Simulation summary

Crystal  Case  Method  Remark  N↑ − N↓ summed over all Bi atoms [electrons]  N↑ − N↓ summed over all Si atoms [electrons]  N↑ − N↓ summed over all Zn atoms [electrons]
Si  Zn_Si–Bi_Si pair, charge 0, spin 1/2, about Cs symmetry  HSE06  probably depends on the cell's size  0.01  0.88  0.12